Simulation summary

We ran PBEsol on orthorhombic tungsten niobium oxide WNbO4 (space group Cmmm) (ε_biax = +1.5% in the (001) plane) and found that its min. optical phonon freq. at Γ (imag. as negative) is 150.9 cm^-1.